NpBa3P2N6 in P-3m1, trigonal by r²SCAN → modulus of the Np atomic spin moment with SO coupling 1.31 μ_B
FeLi4SbPo2O12 in P1, triclinic by r²SCAN → modulus of the Fe atomic spin moment with SO coupling 3.67 μ_B
MoAgTl2Cl6 in R-3m, rhombohedral by r2SCAN+U+rVV10 → modulus of the Mo atomic spin moment with SO coupling 2.13 μ_B
Rb3NpP2O8 in P-3m1, trigonal by r2SCAN+U → modulus of the Np atomic spin moment with SO coupling 3.34 μ_B
SnCu4Ti in F-43m, cubic by r²SCAN → modulus of the Ti atomic spin moment with SO coupling 1.37 μ_B, spin contribution to the total magnetic moment with SOC 1.92 μB per formula unit
CoPt8Cu2 in C2/m by r²SCAN → modulus of the Co atomic spin moment with SO coupling 2.28 μ_B, modulus of the Pt atomic spin moment with SO coupling 0.13 μ_B, spin contribution to the total magnetic moment with SOC 3.20 μB per formula unit
NpAg2Rb2S4 in C2/m, monoclinic by r2SCAN+rVV10 → modulus of the Np atomic spin moment with SO coupling 2.81 μ_B
V5Ru2Ir in I4/mmm by r²SCAN → modulus of the V atomic spin moment with SO coupling 0.68 μ_B, modulus of the Ru atomic spin moment with SO coupling 0.19 μ_B, spin contribution to the total magnetic moment with SOC 1.59 μB per formula unit
Pt6PdNi5 in Cmmm, orthorhombic by r²SCAN → modulus of the Ni atomic spin moment with SO coupling 0.97 μ_B, modulus of the Pd atomic spin moment with SO coupling 0.24 μ_B, modulus of the Pt atomic spin moment with SO coupling 0.37 μ_B, spin contribution to the total magnetic moment with SOC 6.90 μB per formula unit
PuCsBr2Cl6 in P-1, triclinic by r2SCAN+U → modulus of the Pu atomic spin moment with SO coupling 3.07 μ_B, spin contribution to the total magnetic moment with SOC 2.87 μB per formula unit
WFr2F7 in C2/c, monoclinic by r2SCAN+U → modulus of the W atomic spin moment with SO coupling 0.46 μ_B, spin contribution to the total magnetic moment with SOC 0.98 μB per formula unit
PtLaSr2O6 in P21/c, monoclinic by r²SCAN → modulus of the Pt atomic spin moment with SO coupling 0.21 μ_B, spin contribution to the total magnetic moment with SOC 0.57 μB per formula unit
SnRu2Mg in P4/mmm, tetragonal by r²SCAN → modulus of the Ru atomic spin moment with SO coupling 0.10 μ_B, spin contribution to the total magnetic moment with SOC 0.20 μB per formula unit
PtPdNi4 in F-43m, cubic by r²SCAN → modulus of the Ni atomic spin moment with SO coupling 0.74 μ_B, modulus of the Pt atomic spin moment with SO coupling 0.24 μ_B, spin contribution to the total magnetic moment with SOC 3.07 μB per formula unit
OsScNa2O6 in C2/m, monoclinic by r²SCAN → modulus of the Os atomic spin moment with SO coupling 0.16 μ_B
Tl2VBrCl5 in Imm2 by r2SCAN+U+rVV10 → modulus of the V atomic spin moment with SO coupling 0.98 μ_B
NpBr3F in Ima2, orthorhombic by r2SCAN+rVV10 → modulus of the Np atomic spin moment with SO coupling 2.34 μ_B, spin contribution to the total magnetic moment with SOC 2.88 μB per formula unit
AuFeNb2 in P4/mmm, tetragonal by r²SCAN → modulus of the Fe atomic spin moment with SO coupling 2.10 μ_B
Pt4Pd4Rh in I4/mmm, tetragonal by r²SCAN → modulus of the Rh atomic spin moment with SO coupling 0.85 μ_B, modulus of the Pd atomic spin moment with SO coupling 0.33 μ_B, modulus of the Pt atomic spin moment with SO coupling 0.32 μ_B, spin contribution to the total magnetic moment with SOC 3.32 μB per formula unit
TaAm3LiO6 in R-3c, rhombohedral by r²SCAN → modulus of the Am atomic spin moment with SO coupling 5.75 μ_B
RbEuHgSe3 in Cmcm by r2SCAN+rVV10 → modulus of the Eu atomic spin moment with SO coupling 6.42 μ_B
VAgI4 in C2/m, monoclinic by r2SCAN+U+rVV10 → modulus of the V atomic spin moment with SO coupling 2.47 μ_B, spin contribution to the total magnetic moment with SOC 2.09 μB per formula unit
pyrochlore europium hafnate by r²SCAN → modulus of the Eu atomic spin moment with SO coupling 5.96 μ_B, spin contribution to the total magnetic moment with SOC 11.96 μB per formula unit
Bi2NiGaO6 in R3 by r2SCAN+U → modulus of the Ni atomic spin moment with SO coupling 1.69 μ_B
VMnRbI6 in C2, monoclinic by r2SCAN+U+rVV10 → modulus of the Mn atomic spin moment with SO coupling 4.61 μ_B, modulus of the V atomic spin moment with SO coupling 2.03 μ_B, spin contribution to the total magnetic moment with SOC 7.01 μB per formula unit
UAg2Rb3Cl9 in C2/m, monoclinic by r2SCAN+U → modulus of the U atomic spin moment with SO coupling 1.78 μ_B, spin contribution to the total magnetic moment with SOC 1.89 μB per formula unit
CrCu4Te4 in I-42m, tetragonal by r²SCAN → modulus of the Cr atomic spin moment with SO coupling 3.36 μ_B, spin contribution to the total magnetic moment with SOC 2.58 μB per formula unit
NpO5C in Imm2, orthorhombic by r2SCAN+rVV10 → modulus of the Np atomic spin moment with SO coupling 0.70 μ_B
SnAlSc6 in P4/mmm, tetragonal by r²SCAN → modulus of the Sc atomic spin moment with SO coupling 0.53 μ_B, spin contribution to the total magnetic moment with SOC 4.39 μB per formula unit
OsPuGeH2 in Cmcm, orthorhombic by r²SCAN → modulus of the Pu atomic spin moment with SO coupling 4.12 μ_B
GaIn2I8 in C2/m, monoclinic by r2SCAN+rVV10 → modulus of the Ga atomic spin moment with SO coupling 0.26 μ_B
TaMn2Se6 in C2/m, monoclinic by r2SCAN+rVV10 → modulus of the Mn atomic spin moment with SO coupling 3.49 μ_B, modulus of the Ta atomic spin moment with SO coupling 0.15 μ_B, spin contribution to the total magnetic moment with SOC 6.79 μB per formula unit